DFT results

[PBEsol+DMFT at 600 K with no U on the anions] FeVMoO₇ (P1̄): threshold energy hν for an absorption coefficient of 5 per μm (insulator, DMFT) = 2.7 eV, DMFT-calculated linear absorption coefficient for 633 nm light = 0.0 per μm, DMFT-calculated reflectivity R at λ = 633 nm = 17 %, paramagnetic band gap in the DMFT optical calculation = 2.4 eV, DMFT solar absorptance of an insulating film 200 nm thick = 14 %
[strained cells' stresses (r2SCAN)] Sc2SeS2 (Fddd), temperature: 300, bands: hse06, carriers: holes, doping: 19: P-wave modulus M as provided to AMSET = 112 GPa
[r2SCAN+rVV10, with independent particles] Ta₃Ni₇ (C2/m): film k at 193 nm = 2.48, film RI at 193 nm = 1.15
[r²SCAN] K₄Bi₂O₅ (P1̄): total magnetic moment per atom = 0.0 Bohr magnetons per atom